DFT results

When Ce substituting for Hf in monoclinic HfO2 (P21/c) (1 in 8) is calculated with HSE06, the calculated widest gap near the Fermi level is 4.008 eV and the calculated gap between filled and empty levels is 4.008 eV. When undoped HfO2 (monoclinic, P21/c) is measured, the band gap is 6.0 eV (approximate). We ran HSE06 on Hf3Co2CuAu2 (Ama2) (remark: doubtful: it includes the strain energy of another functional's geometry) and found that its energy of mixing from Hf3Co2Au3 and Hf3Co2Cu3 in the P-62m structure is -12.87 meV/atom. When BaZn2Al (R-3m) is calculated with HSE06 (remark: doubtful: it includes the strain energy of another functional's geometry), the formation energy is -0.2 eV per atom. We ran r2SCAN on the (010) surface of La5IrGa2 (Pbam) (6.0 Å film) and found that its work function is 2.6 eV. When dittmarite-type KH2CoPO5 is calculated with HISS, the calculated widest gap near the Fermi level is 6.062 eV, the calculated gap between filled and empty levels is 6.062 eV and the largest spin moment on one atom is 2.727 μB. When LaAg2Al2(100) surface (P4/nmm) (film 8.8 angstroms in thickness) is calculated with HSE06, the density of states within about 0.2 eV of the Fermi level is 0.454 states/eV per atom. We ran EAM (force field) on FePtCu2 (P4mm) and found that its lowest optical phonon at the zone centre (negative if imaginary) is 99.96 cm⁻¹. When Li2TeCl6 (P-31m) is calculated with rVV10, the formation energy is -1.3 eV per atom.